Computed values

DFT (PBEsol) run on ordered CsBaP0.5As0.5 [P4mm, No. 99] finished: electron effective mass m* = 0.29 m0
DFT (PBEsol) run on tin titanium oxide SnTiO3 [R-3c, No. 167] (remark: doubtful) finished: electron effective mass m* = 0.75 m0
EV93 run on C2H2N6O4 [P2_1/c, No. 14], at 2 GPa (remark: doubtful) finished: electron effective mass m* = 6.55 m0
PBEsol+D3 run on CdIn4P4S [R3m, No. 160], +1% equibiaxial strain in (0001) finished: electron effective mass m* = 0.05 m0
HSE06 hybrid DFT run on barium silver sodium selenide BaAgNaSe2 [Cmme, No. 67] finished: electron effective mass m* = 0.18 m0
r2SCAN meta-GGA run on SrS [Pm-3m], at 4.5 GPa finished: electron effective mass m* = 0.35 m0
optB88-vdW run on InSeI [P3m1] (remark: doubtful) finished: electron effective mass m* = 0.39 m0
r2SCAN+D3(BJ) run on CFN [Imm2, No. 44], at 1 GPa finished: electron effective mass m* = 0.77 m0